With PET-OMat-S (machine-learned potential), we obtain for Fe₅Mn₃Pt₂ (R3̄m, no. 166) a Hill shear modulus of 32.40 GPa, an E_VRH of 88.25 GPa, an elastic constant C11 of 231.6 GPa, an elastic constant C12 of 103.9 GPa, an elastic constant C13 of 25.80 GPa and an elastic constant C33 of 202.3 GPa.
Calculations on ordered MoS₀.₅Se₁.₅ (P6̄m2, no. 187) with HSE06@PBE yield a computed E_g of 0.83 eV.
With PBE+D3(BJ), we obtain for SbTaCl₈ (Cmmm, no. 65) (at a pressure of 1 GPa) an atomic volume of 25.6 Å^3/atom.
Calculations on Mo₄CoNi (R3̄m, no. 166) (at a pressure of 1.5 GPa) with GGA-PBE yield a unit-cell edge length a of 4.345 Å, a cell length c of 16.99 Å, a D_calc of 8.993 g/cm^3, a mean NN distance of 2.332 Å, a shortest Mo–neighbor distance in the first coordination shell of 2.306 Å and a maximum distance from Mo to its first-shell neighbors of 2.720 Å.
With GGA-PBEsol, we obtain for ordered NbAs₀.₅P₀.₅ (Cm, no. 8) (uniaxial strain ∥ [001]: +2%) a maximum distance from As to its first-shell neighbors of 2.627 Å and an average lateral strain of -0.659 %.
With HSEsol, we obtain for CsRbCu₂Hf₂N₄ (I4̄2m, no. 121) ((001) biaxial strain, ε = +0.5%) a computed smallest valence-to-conduction band gap at the same k-point of 1.824 eV.
Calculations on a sheet of InTe (uniaxial ΔL/L_0 = +1% along the in-plane direction orthogonal to a shortest lattice vector) with AM05 yield an ionization potential (IP) of 5.29 eV.
With MACE-MPA-0 (machine-learned potential), we obtain for RbLaBi (I4/mmm) a bulk modulus K of 19 GPa.